1. amorphous InGaZnO4 cooled from the melt at 3 K/ps, O atom (bonded to 1 In, 1 Ga and 2 Zn; to 1 In, 1 Ga and 1 Zn without the defect; 2.81 Å from the defect) at interstitial H (charge -1; as a hydroxyl; nearest metals Ga at 2.4 Å, Zn at 2.6 Å, Ga at 2.6 Å, In at 2.7 Å and In at 2.9 Å): HSE06 on r²SCAN geometries (remark: such values missed their lab check; a learned potential made the glass; metals trap two of the electrons, and in HSE06 such forms are almost never as stable as charge +1; includes a lasting rearrangement of the glass) electric quadrupole coupling constant C_Q of the O-17 nucleus 6.30 MHz